Calculated properties

substitutional As on the Se site in freestanding 1T-SnSe$_2$ monolayer / r²SCAN+rVV10 (remark: the same atoms are lower as another defect; one charge is never the lowest in HSE06 (negative U); such values missed their lab check) / transition level ε(+/0) measured from the VBM: 0.66 eV / transition level ε(+/0) measured down from the CBM: 0.45 eV / vacuum-aligned ε(+1/0): -5.68 eV
free-standing (101) slab of polar orthorhombic (Pca21) HfO$_2$ with 8 cation layers, polar axis c, with 1 × (O replaced by 2 Cl) on each face per 36 Å² cell / one-shot HSE06 on r²SCAN+rVV10 orbitals and geometries (remark: not checked against measurements; it may have no barrier to the lower form; only metastable; the k-mesh can miss a band edge) / E$_{ea}$ relative to the bulk conduction-band edge (positively polarised face): 2.40 eV / electron affinity χ of the negatively poled surface, referenced to the bulk conduction band minimum: 4.46 eV
N2O adsorbed on hydroxylated rutile SnO2(110), with 4.7 terminal OH and 4.7 bridging OH per nm², coverage 0.78 per nm², intact / r²SCAN+rVV10 / shortest non-bonded adsorbate O to surface H distance: 2.36 Å / largest change in N-O bond length on adsorption: 0.002 Å / largest N-N bond length change, adsorbed minus free molecule: -0.002 Å
OH-terminated amorphous SiO$_2$ (4.1 OH nm⁻²), band of the rock of CH3 bonded to C (mixed with the rock of CH3 bonded to N; one mode per cell) at the reacting site after the step (O)2Hf(NEtMe)2* + H2O → (O)2Hf(NEtMe)(OH)* + HNEtMe (earlier: Hf(NEtMe)4 binds at O-H and loses NEtMe as HNEtMe, then the grafted group loses NEtMe as HNEtMe to another O-H), 1.5 nm² cell / r²SCAN+rVV10 (remark: not checked against measurements; one small patch, and a learned potential made the glass; the product may have lower forms) / integrated IR absorption intensity per cell, polarised along the surface normal: 1.9 km/mol
otherwise clean AlN(10-10) surface, reaction OH* + H* → O* + H2(g) (elimination from an adsorbed fragment; the group's H leaves with the other site's H, and its O atom bonds to that site) at two bonded surface atoms (Al-OH and N-H), 1.23 nm² cell / r²SCAN+rVV10 (remark: not checked against measurements) / energy of reaction including desorption of the gaseous product: 4.60 eV / reaction energy excluding product desorption: 4.29 eV / desorption energy of the gaseous byproduct: 0.31 eV
germanium (100)-(2×1) with a single chlorine on each dimer atom, after 6.3 Cl per nm² are replaced by fluorine, 1.28 nm² cell / r²SCAN+rVV10 (remark: from a provisional projection) / mean ICOHP in the starting surface of the germanium–germanium back bonds that remain intact, surface Ge subsequently bonded to 1 added F: -4.98 eV / mean ICOHP of remaining germanium–germanium back bonds after the modification at surface Ge attached to 1 added F: -5.14 eV
monoclinic (P21/c) HfO2 with Mg on 3.12% of the cation sites and Nb on 6.25% of the cation sites, stress-free, one quasi-random Hf29Nb2MgO64 cell / r²SCAN+rVV10 (remark: not checked against measurements) / calculated energy gap (counting any defect levels): 3.44 eV
Si(100)-(2×1):OH,H (1 OH + 1 H per dimer, all OH on one side of the row), reaction O-H* + O-AlMe(OiPr)* → (O)2Al(OiPr)* + CH4 (later ligand exchange; following O-H* + AlMe2(OiPr) → O-AlMe(OiPr)* + CH4; the grafted Al is bonded to one O and one OH of the surface), 1.18 nm² cell / rev-vdW-DF2//r²SCAN+rVV10 (remark: not checked against measurements) / energy of reaction including desorption of the gaseous product: -0.35 eV / reaction energy excluding product desorption: -0.47 eV / desorption energy of the gaseous byproduct: 0.12 eV
gas-phase protolysis Sc(Me-amd)Cp2 + N2H4 → Sc(Me-amd)(NH2NH)Cp + CpH, Me-amd: N,N'-dimethylacetamidinate / transition-state theory with Eckart tunneling on r²SCAN-D4//ωB97X-D3(BJ) (remark: the same calculation in ωB97M-V missed its lab check on rates) / log10 k$_{HPL}$ at 100 °C (k in cm³/molecule/s): -25.8 / log10 k$_{HPL}$ at 200 °C (k in cm³/molecule/s): -23.6 / log10 k$_{HPL}$ at 300 °C (k in cm³/molecule/s): -22.1 / log10 k$_{HPL}$ at 400 °C (k in cm³/molecule/s): -21.0
iridium (Fm-3m), cleavage through a sheet of Ag on Ir sites in the (111) plane, 3.91 Ag per nm² or 1 per 4 primitive cells of the plane, neutral cell, cut between atomic planes 2.22 Å apart / PBEsol on rescaled r²SCAN geometries (remark: not checked against measurements) / energy per unit cross-sectional area to cleave into two relaxed surfaces: 4.60 J/m^2
amorphous In-Ga-Zn oxide (In:Ga:Zn = 2:3:1), O atom (bonded to 1 In and 2 Ga; 3.07 Å from the defect) at an O vacancy (charge +2; the missing O was bonded to 3 In; nearest metals In at 2.2 Å, In at 2.4 Å, In at 2.7 Å, Ga at 2.8 Å and Zn at 3.3 Å) / HSE06 on r²SCAN geometries (remark: such values missed their lab check; a learned potential made the glass) / C_Q(¹⁷O): 6.42 MHz
one V atom on free-standing monolayer 1H-WS2 with O in place of one S of the upper face / HSE06+rVV10 on r²SCAN+rVV10 geometries (remark: the same calculation in r2SCAN+rVV10 missed its lab check) / −ΔE$_{ads}$ at the most stable site, relative to the free atom: 2.05 eV / saddle-point energy for permeation relative to the free atom: 1.91 eV / energy of the lowest-energy site referenced to the adatom on the pristine sheet: -0.53 eV / energy at the top of the pass-through path measured from the adatom state on the pristine monolayer: 3.43 eV